DFT results

Q: What does r2SCAN on HSE06 geometries give for substitutional nitrogen on the oxygen site adjacent to substitutional carbon on the oxygen site (N_O–C_O) in hafnium oxide [Pca21] (charge 0, spin 1/2, on the O site with 4 Hf at a mean 2.18 Å and the O site with 4 Hf at a mean 2.18 Å, about C1 symmetry, nucleus: Hf with 6 O at 2.02 to 2.22 Å and 1 N at 2.41 Å, 3.62 Å from the atom with the most spin) (remark: the electron may be partly the host's own; the isotropic part lacks core polarization)?
A: The isotropic hyperfine coupling constant of ¹⁷⁷Hf is 34.1 MHz and the ¹⁷⁷Hf anisotropic hyperfine parameter b (A∥ = a + 2b) is 1.85 MHz.